Simulation summary

* crystal of GaAs with beryllium doping of 10^16.4 per cm³, thermally annealed at 400 °C following 500 °C growth at anion share 0.5 under hydrogen at 10^−1 bar: HSE (33% exact exchange) defect energies in mass action log10 hole carrier concentration (cm-3) 16.39, supersaturation Δμ -0.880 eV
* LiInF4 (space group Pbcn): DFT-HSE06 theoretical band gap E_g 6.69 eV
* VNa3O4 (space group Pnma): DFT-r2SCAN ρ 3.09 g/cm^3, energy relative to competing phases 17 meV/atom, energy of cohesion 4.73 eV atom⁻¹ [measured: VNa3O4 (cubic): density 2.722 g/cm³]
* InScS3 (space group I41/amd), P on the S site: r2SCAN, against HSE06's band edges donor ionization energy ΔE_D from the conduction band edge 1.31 eV, acceptor ionization energy ΔE_A from the valence band edge 1.11 eV, ionisation energy of the defect's deepest level with respect to the closer band edge 1.11 eV
* AcGaGe (space group P-3m1): DFT-r2SCAN average volume per atom 25.9 A^3/atom
* Ga2Ir2La (space group P4/nmm): DFT (LDA) formation energy -0.72 eV atom⁻¹
* Cl–Si–Si(O)–Cl dimers at −1% strain: VASP (PBE, initial state) Si 2p XPS shift of the left-hand atom 0.53 eV, right-atom Si 2p BE shift 0.88 eV
* WO3 (space group P21/c), (102) surface plane, against: Si: band alignment (HSE06, as a correction to r2SCAN+rVV10) HSE06 electron injection barrier from Si -2.36 eV, HSE06 hole injection barrier from silicon 4.47 eV, min(CBO, VBO) vs. Si (HSE06) -2.36 eV
* RuReCsP2 (space group I-4m2): DFT-PBE average volume per atom 23.8 A^3/atom
* PaLuO4 (space group P4/mmm): DFT-r2SCAN static dielectric constant 22.9
* Ga2BeO4 (space group P21/m): DFT-r2SCAN average volume per atom 11.2 A^3/atom
* GaN: GaN with 1 F, 1 Mg and 2 H added, and 1 Ga and 1 N removed, in charge state +1, structure 65cd3a: our DFT code (PBEsol) ΔE vs. initial structure -0.10 eV